{"formula": "otherwise H-covered Ge(001)-2×1", "case": "reaction SbCl3(g) → SbCl2* + Cl* (dissociative adsorption) at the two atoms of one dimer (bare Ge and bare Ge), 2.56 nm² cell", "xc": "r²SCAN+rVV10", "length of the newly formed Sb-Ge bond in the product [Å]": 2.66, "length of the newly formed Cl-Ge bond in the product [Å]": 2.20}